At the DFT-r2SCAN level, NiPd₈RuV₂ (C2/m) (+2.4% uniaxial strain along [010], other dimensions held) shows a mean nearest-neighbor separation of 2.676 angstrom, a minimum first-shell distance around Pd of 2.666 angstrom and a maximum distance from Pd to its first-shell neighbors of 2.839 angstrom. At the HSE06+D3 level, SiSSe (Ima2) (+2% biaxial strain in the (010) plane, other dimensions held) shows a mean nearest-neighbor separation of 2.186 angstrom, a minimum first-shell distance around Se of 2.276 angstrom and a maximum distance from Se to its first-shell neighbors of 2.276 angstrom. At the DFT-r2SCAN level, As₃In₇N₃Sb (Imm2) (-2.4% uniaxial strain along [001], other dimensions held) shows a mean nearest-neighbor separation of 2.395 angstrom, a minimum first-shell distance around N of 2.200 angstrom and a maximum distance from N to its first-shell neighbors of 2.267 angstrom. At the DFT-r2SCAN level, AgAu₂InPd (P3m1) (on the lattice of CoAu2AgIn) shows a mean nearest-neighbor separation of 2.703 angstrom and an average Pd-site bond length (11 nearest neighbors) of 2.850 angstrom. At the DFT-PBEsol level, FeSbY₃ (Pm3̄m) (remark: doubtful) shows a mean nearest-neighbor separation of 2.714 angstrom. According to DFT-r2SCAN, rutile O₂V (P4₂/mnm) (+2% uniaxial strain along [110], other dimensions held) has a mean nearest-neighbor separation of 1.913 angstrom, a minimum first-shell distance around O of 1.907 angstrom and a maximum distance from O to its first-shell neighbors of 1.977 angstrom. According to DFT-r2SCAN, NiSi₂ (I4/mcm) (on the lattice of NiAl2) has a mean nearest-neighbor separation of 2.476 angstrom and an average Si-site bond length (15 nearest neighbors) of 2.853 angstrom. According to DFT-r2SCAN, Y2HfN (Immm) (on the lattice of Sc2HfN) has a mean nearest-neighbor separation of 2.240 angstrom and an average Y-site bond length (2 nearest neighbors) of 2.292 angstrom. At the DFT-r2SCAN level, MoO₂ (P4₂/mnm) (on the lattice of VO2) shows a mean nearest-neighbor separation of 1.860 angstrom and an average Mo-site bond length (6 nearest neighbors) of 1.924 angstrom. At the HSE06+D3 level, InSiTe₃ (P3̄1m) (-2.4% uniaxial strain along [1-100], other dimensions held) shows a mean nearest-neighbor separation of 2.548 angstrom, a minimum first-shell distance around In of 2.963 angstrom and a maximum distance from In to its first-shell neighbors of 3.004 angstrom. According to DFT-r2SCAN, Au₂CuGeSr (Imm2) (on the lattice of SrAu2AgGe) has a mean nearest-neighbor separation of 2.720 angstrom and an average Cu-site bond length (4 nearest neighbors) of 2.669 angstrom. According to DFT-r2SCAN, Al₅CuPt₂ (Pm) (on the lattice of Ni2CuAl5) has a mean nearest-neighbor separation of 2.519 angstrom and an average Pt-site bond length (12 nearest neighbors) of 2.684 angstrom. According to DFT-PBEsol, CaAg2Ga3 (P6/mmm) (on the lattice of CaCu2Ga3) has a mean nearest-neighbor separation of 2.616 angstrom and an average Ag-site bond length (6 nearest neighbors) of 2.525 angstrom. At the rev-vdW-DF2 level, BrSbSe (P6₃mc) (on the lattice of SbSeCl) shows a mean nearest-neighbor separation of 2.857 angstrom and an average Br-site bond length (3 nearest neighbors) of 3.013 angstrom. According to DFT-r2SCAN, AuNi₂Zn₃ (P4/mmm) (on the lattice of Ni2AuCu3) has a mean nearest-neighbor separation of 2.467 angstrom and an average distance from the Zn site to its first coordination shell of 2.636 angstrom. At the DFT-HSE06 level, HNTi (F4̄3m) (+1.5% shear strain between [001] and [110]) shows a mean nearest-neighbor separation of 1.958 angstrom, a minimum first-shell distance around Ti of 1.956 angstrom and a maximum distance from Ti to its first-shell neighbors of 2.096 angstrom. At the DFT-r2SCAN level, AuLaSn (P6₃mc) (+2% biaxial strain in the (0001) plane, other dimensions held) shows a mean nearest-neighbor separation of 2.989 angstrom, a minimum first-shell distance around Sn of 2.878 angstrom and a maximum distance from Sn to its first-shell neighbors of 2.878 angstrom. According to DFT-PBEsol, Cd₃Se₂Sn₂Te₃ (R3m) (on the lattice of Pb3Sn2Se2Te3) has a mean nearest-neighbor separation of 2.900 angstrom and an average Cd-site bond length (6 nearest neighbors) of 3.104 angstrom. At the DFT-r2SCAN level, AsCu₂SiSr (I4mm) (on the lattice of SrPd2SiAs) shows a mean nearest-neighbor separation of 2.617 angstrom and an average Cu-site bond length (4 nearest neighbors) of 2.520 angstrom. According to DFT-r2SCAN, Ge₅SSe₂Te₂ (R3m) (+2% biaxial strain in the (0001) plane, other dimensions held) has a mean nearest-neighbor separation of 2.707 angstrom, a minimum first-shell distance around Te of 2.792 angstrom and a maximum distance from Te to its first-shell neighbors of 3.339 angstrom. At the DFT-r2SCAN level, In3RhGa2 (Immm) (on the lattice of Mg3RhGa2) shows a mean nearest-neighbor separation of 2.644 angstrom and an average distance from the In site to its first coordination shell of 3.121 angstrom. According to DFT-PBEsol, PbSn₂Ta₉ (C2/m) (-3.6% biaxial strain in the (100) plane, other dimensions held) has a mean nearest-neighbor separation of 2.781 angstrom, a minimum first-shell distance around Pb of 2.837 angstrom and a maximum distance from Pb to its first-shell neighbors of 3.093 angstrom. According to DFT-HSE06, Br₂Cl₄Cs₂Pb (I4/mmm) (on the lattice of Cs2GeCl4Br2) has a mean nearest-neighbor separation of 2.841 angstrom and an average Pb-site bond length (6 nearest neighbors) of 2.583 angstrom. According to DFT-r2SCAN, Ag₂LaSb₂Sr (P3̄m1) (on the lattice of SrLaPd2Sb2) has a mean nearest-neighbor separation of 2.886 angstrom and an average Ag-site bond length (3 nearest neighbors) of 2.654 angstrom.